{"formula": "SrPtGe", "sg": "P213", "case": "r2SCAN structure", "xc": "HSE06", "product ρλ of resistivity and mean free path (constant mean free path) [×10⁻¹⁶ Ω m²]": 41.8}
{"formula": "BaIrP", "sg": "P213", "case": "r2SCAN structure", "xc": "r2SCAN with spin–orbit coupling", "product ρλ of resistivity and mean free path (constant mean free path) [×10⁻¹⁶ Ω m²]": 41.0}
{"formula": "Heusler Ni2TiGa", "case": "crystal structure from r2SCAN", "xc": "LAK", "remark": "the lattice has imaginary phonons at 295 K in one or more functionals", "product ρλ of resistivity and mean free path (constant mean free path) [×10⁻¹⁶ Ω m²]": 10.1}
{"formula": "LiPdIn2", "sg": "Fm-3m", "xc": "LAK", "remark": "not checked against measurements", "product ρλ of resistivity and mean free path (constant mean free path) [×10⁻¹⁶ Ω m²]": 12.5}
{"formula": "YAgSn", "sg": "P63mc, #186", "case": "crystal structure from r2SCAN", "xc": "r²SCAN", "product ρλ of resistivity and mean free path (constant mean free path, along a) [×10⁻¹⁶ Ω m²]": 68.2, "product ρλ of resistivity and mean free path (constant mean free path, along c) [×10⁻¹⁶ Ω m²]": 145, "product ρλ of resistivity and mean free path (constant mean free path, from the conductivity's mean over directions) [×10⁻¹⁶ Ω m²]": 82.8}
{"formula": "FeB-type YNi", "sg": "Pnma", "case": "r2SCAN structure, axes b < c < a", "xc": "HSE06", "product ρλ of resistivity and mean free path (constant mean free path, along a) [×10⁻¹⁶ Ω m²]": 13.3, "product ρλ of resistivity and mean free path (constant mean free path, along b) [×10⁻¹⁶ Ω m²]": 11.5, "product ρλ of resistivity and mean free path (constant mean free path, along c) [×10⁻¹⁶ Ω m²]": 26.1, "product ρλ of resistivity and mean free path (constant mean free path, from the conductivity's mean over directions) [×10⁻¹⁶ Ω m²]": 15.0}
{"formula": "LiPd2Sn", "sg": "Fm-3m, #225", "case": "crystal structure from r2SCAN", "xc": "r2SCAN with spin–orbit coupling", "remark": "the lattice has imaginary phonons at 295 K in one or more functionals", "product ρλ of resistivity and mean free path (constant mean free path) [×10⁻¹⁶ Ω m²]": 8.30}
{"formula": "Lu4Ni13C4", "sg": "Cmmm, #65", "case": "relaxed using the r2SCAN functional, c the shortest axis and b the longest", "xc": "PBEsol", "product ρλ of resistivity and mean free path (constant mean free path, along a) [×10⁻¹⁶ Ω m²]": 24.5, "product ρλ of resistivity and mean free path (constant mean free path, along b) [×10⁻¹⁶ Ω m²]": 22.2, "product ρλ of resistivity and mean free path (constant mean free path, along c) [×10⁻¹⁶ Ω m²]": 27.5, "product ρλ of resistivity and mean free path (constant mean free path, from the conductivity's mean over directions) [×10⁻¹⁶ Ω m²]": 24.5}